1. monoclinic Be2Zn3Se2Te3 in #8, antimony at the tellurium position (Sb_Te) (site 2 of 3), 1 of 9 replaced: DFT-r2SCAN lattice parameter a 7.015 angstrom, lattice constant b 4.053 angstrom, lattice parameter c 16.90 angstrom, average bond length at the dopant site (4 nearest neighbors) 2.548 angstrom, relative change in volume per atom -0.485 %
2. layered hexagonal AlN in P63/mmc: DFT-r2SCAN lattice parameter a 3.292 angstrom, lattice parameter c 4.127 angstrom, density 3.515 g cm⁻³, mean nearest-neighbor separation 1.901 angstrom, min. internuclear distance 1.901 angstrom; vs experiment: AlN (wurtzite, P63mc): density 3.26 g/cm³ (300 K)
3. tetragonal YB4 in #127, carbon at the boron position (C_B) (site 2 of 3), 1 of 32 replaced: DFT (LDA) lattice parameter a 7.013 angstrom, lattice parameter c 3.927 angstrom, average bond length at the dopant site (5 nearest neighbors) 1.657 angstrom, relative change in volume per atom -0.845 %
4. InGa5As6 in P3m1, Zn substituting for Ga (site 2 of 5), 1 in 20: DFT-r2SCAN lattice parameter a 4.034 angstrom, lattice parameter c 20.10 angstrom, average bond length at the dopant site (4 nearest neighbors) 2.445 angstrom, relative change in volume per atom -0.319 %